crystal  space group  case  theory  remark  lowest optical phonon at the zone centre (negative if imaginary) [cm⁻¹]
trigonal GeSe3Sn2  P3m1  (11-20) biaxial strain, ε∥ = +1.6%, ε⊥ = 0  SOGGA11  doubtful: differences from other cells or methods may come from unequal k-meshes, smearings or other settings  72.96